Simulation summary

With ωB97X-D3(BJ), we obtain for gaseous Ni(EtCp)2⁻ (doublet, rearranged, anion of: bis(ethylcyclopentadienyl)nickel) a minimum Ni-C distance of 2.075 Å. With ωB97X-D3(BJ), we obtain for gaseous Ni(C2H4)(CO)⁺ (doublet, cation of: carbonyl(ethylene)nickel) a minimum center–ligand bond length r(Ni–C) of 1.928 Å, a longest centre–ligand distance r_max(Ni–C) of 2.170 Å and a C-Ni-C2H4 angle of 180 degrees. Calculations on gaseous Ni(MeCp)F⁻ (doublet, anion of: fluoro(methylcyclopentadienyl)nickel) with ωB97X-D3(BJ) yield a minimum center–ligand bond length r(Ni–C) of 2.041 Å, a longest centre–ligand distance r_max(Ni–C) of 2.669 Å, a nickel–fluorine distance of 1.843 Å and a F-Ni-MeCp angle of 158 degrees. Calculations on gaseous Ni(C2Me2)(CO)2⁺ (doublet, cation of: (2-butyne)dicarbonylnickel) with ωB97X-D3(BJ) yield a minimum center–ligand bond length r(Ni–C) of 1.950 Å, a longest centre–ligand distance r_max(Ni–C) of 2.110 Å, a C–Ni–C interatomic angle of 102 degrees and a C-Ni-C2Me2 angle of 129 degrees.